Simulation summary

| formula | system | theory | remark | FWHM at 0 K of the luminescence from hole capture by a centre of charge -1 [eV] |
|---|---|---|---|---|
| monoclinic HfO2 | As(Hf), net magnetization 1 μB (q = 0), 0 μB (q = -1) | DD-r²SCAN | one charge is never the lowest (negative U); the host also self-traps holes; such values missed their lab check | 0.49 |